Formula	Symmetry	Case	expt.	Method	Result
ZnTaNbO₆	No. 102	-	-	PBEsol	conduction-band effective mass 1.04 m0
MnPt₃	No. 123	lattice parameters set to MnZn₃ values	unstrained MnPt3 (Cu3Au type, Pm-3m): ordered moment 3.64 μB (for Mn)	PBE	DOS near EF (about ±0.4 eV) 0.879 states/eV per atom; maximum local spin moment 3.580 Bohr magnetons
hexagonal close-packed lutecium	-	-	-	PBEsol+U	DOS near EF (about ±0.2 eV) 1.635 states/eV per atom; average vF 3.095 10⁵ m/s
LiFe6P4	P-6m2	-	-	PBE	V/N 11.3 Å3/atom